When the gas-phase ligand exchange IrF6 + AlCl3 → IrClF5 + AlCl2F is calculated with ωB97M-V//ωB97X-D3(BJ), the Eckart tunneling coefficient of the highest-lying transition state at 100 °C is 1, the Eckart tunneling coefficient of the highest-lying transition state at 200 °C is 1, the Eckart tunneling coefficient of the highest-lying transition state at 300 °C is 1 and the Eckart tunneling coefficient of the highest-lying transition state at 400 °C is 1.
We ran harmonic transition-state theory on optB88-vdW//rev-vdW-DF2 on the decomposition step of surface-bound cyclic C(CH₂)CCHCHCH to cyclic C(CH)CCHCHCH plus adsorbed H on Pt(111) (remark: the same calculation in rev-vdW-DF2 missed its lab check on barriers) and found that its log10 kf(200 °C) in s⁻¹ is 4.4, its log10 kf(300 °C) in s⁻¹ is 6.1, its log10 kf(400 °C) in s⁻¹ is 7.2 and its log10 of the reverse rate constant in s⁻¹ at 300 °C, per site at unit coverages is 6.9.
When Ni_Pt in PtSi(011) (Si-terminated, site depth 1.0 Å) (axes b < a < c) is calculated with rev-vdW-DF2 (remark: this method missed its lab check on pure metals), the substitution energy E_sub (Ni from FM bulk Ni, Pt to bulk Pt) is 0.53 eV and the ΔE_seg (this site minus the equivalent site at 4.0 Å depth) is 0.22 eV.
We ran r²SCAN+rVV10 on HF-treated amorphous HfO₂ (bare before treatment, 7.5 HF/nm² adsorbed) (1.20 nm² cell) (remark: a rebuilt layer, which a real surface needn't reach; one patch of a glass that a learned potential made) and found that its avg. Bader partial charge, added F on 1 Hf is -0.75 e and its average F–Hf bond length of added F bonded to 1 Hf is 1.967 angstrom.
We ran PBEsol on r²SCAN geometries on interstitial Mn in TaC (space group Fm-3m) (remark: not checked against measurements) and found that its solution energy of Mn relative to bulk Mn is 5.93 eV.
We ran B2GP-PLYP-D3(BJ)//ωB97X-D3(BJ) on gaseous B(OEt)2 (name: diethoxoboron) (remark: not checked against measurements) and found that its vertical IP is 7.73 eV, its IE_ad is 5.63 eV, its vertical first electron affinity is -0.12 eV, its electron affinity (adiabatic) is 0.37 eV and its negative-ion vertical detachment energy is 0.75 eV.
When the dissociation of adsorbed CH₃CHCHC into adsorbed CH₂CHCHC and H on Ni(111) is calculated with RPBE//rev-vdW-DF2, the energy barrier for the surface reaction from the adsorbed initial state is 0.62 eV.
We ran PBEsol (partly with r²SCAN force constants) + T-matrix and Boltzmann transport on a Zn dopant on a Be site in bromellite (BeO) (neutral, 1e20 defects/cm³) (remark: the same calculation in r2SCAN missed its lab check) and found that its in-plane (⊥ c) lattice thermal conductivity at 300 K is 175 W/m-K and its phonon thermal conductivity parallel to the c-axis at T = 300 K is 187 W/m-K.
We ran r²SCAN-D4//PBE0-D3(BJ) on the gas-phase reaction Li(triaz) → Li + triaz (triaz: 1,3-diisopropyltriazenido) (remark: not checked against measurements) and found that its BDE at 298 K is 335.3 kJ mol⁻¹.
We ran PBEsol on HSE06 geometries on a N-on-Si antisite in beta-Si₃N₄ (space group No. 176) (charge -2, spin 1/2, about C1 symmetry, nucleus: Si with 4 N at 1.72 to 1.78 Å, 2.6 Å from the atom with the most spin) and found that its net unpaired spin inside the atomic Voronoi polyhedron is 0.012 electrons.
We ran ωB97X-D3(BJ) on gaseous Pt(PF3) (name: (trifluorophosphine)platinum) and found that its d(Pt–P) is 2.050 angstrom.
We ran optB88-vdW//rev-vdW-DF2 on the elementary step CH₂NH₂* → CHNH₂* + H* at the Al/Co-terminated (110) surface of CoAl (remark: not checked against measurements) and found that its ΔEr (each adsorbed species calculated separately) is -0.25 eV.
When Cl segregated to the coincidence interface between Cu(111) and N-terminated wurtzite AlN(000-1) (substituting on the most open Cu site, one solute atom per 0.72 nm², matched at 13:9 surface cells, rotated by 13.9°, AlN strained by -2.2% and -2.2%) is calculated with r2SCAN meta-GGA (remark: not checked against measurements; an idealized interface, with no sites tried inside the AlN), the solute binding energy relative to a substitutional site in bulk Cu, negative if bound is -1.12 eV.
When the isolated neutral Sc–Ga diatomic system (lowest electronic state found, relative to the separate atoms) is calculated with scalar-relativistic r²SCAN (remark: not checked against measurements), the two-body interaction energy at 1.8 Å separation is 2.893 eV, the two-body interaction energy at 2 Å separation is 0.517 eV, the two-body interaction energy at 2.2 Å separation is -0.767 eV and the two-body interaction energy at 2.4 Å separation is -1.334 eV.
When the abstraction reaction BCl₃ + SiH₃ → BCl₂ + SiH₃Cl in the gas phase is calculated with PW6B95-D3(BJ)//ωB97X-D3(BJ), the enthalpy change of the reaction at 298 K is 39.3 kJ mol⁻¹.
We ran rev-vdW-DF2 on CO₂* → CO* + O* on Ru(0001) precovered with 9.8 × 10¹⁴ CO cm⁻² (1.02 nm² cell) (remark: the barrier may be too high, as the path starts above the reactants' lowest state) and found that its d(O–C) at the transition state for the bond being cleaved is 1.69 angstrom, its magnitude of the imaginary vibrational wavenumber at the saddle point, slab kept rigid is 420 cm-1, its net Bader charge on the adsorbate in the activated complex is -0.74 e and its ZPE correction to Ea,fwd is -0.07 eV.